formula; space group; system; method; remark; result
tetragonal YSc2InN; P4/mmm; neutral hydrogen interstitial (H_i), 30-site supercell, all Δμ = 0 relative to the elemental phases; r2SCAN+SOC; -; defect formation enthalpy ΔH_f 0.1 eV
TaNbSi; -; (110) film, about 9 Å thick ({112} on the underlying tetragonal axes); DFT-HSE06; -; density of states within about 0.2 eV of the Fermi energy 0.514 states/eV per atom
α-NiMoO4; -; zinc incorporated on the nickel sublattice (Zn_Ni) (site 2 of 2), on 1 of 4 sublattice sites; DFT-r2SCAN; -; "unit cell dimension a 9.615 Å; lattice constant b 8.782 Å; unit cell dimension c 7.632 Å; ⟨d_NN⟩ (dopant site, 6-fold coordination) 2.071 Å; change in cell volume per atom 1.001 %"
(100)-oriented tetragonal RuCo4Ni2 surface; I4mm; film thickness 3.8 Å; DFT-r2SCAN; doubtful; γ_surf 2.5 J m-2
orthorhombic MgCd2SeTe2; Imm2; gallium incorporated on the cadmium sublattice (Ga_Cd) (next to 2 Se and 2 Te), on 1 of 10 sublattice sites; PET-OMAD-S (machine-learned potential); -; substitution energy 0.5 eV
quadruple perovskite CaCu3Mn4O12; Im-3; -; PBEsol+DMFT; -; "largest local d moment surviving at long times in the paramagnet 2.941 μ_B; largest unscreened (instantaneous) d-shell local moment 3.133 μ_B"
Hg3ZnSe2Te2; R3m; (11-20) surface, 6.6 Å film; HISS; -; ionization potential (IP) 5.9 eV
TaNbAu4; Cmmm; -; HSE12s; -; calculated bandgap 0.0 eV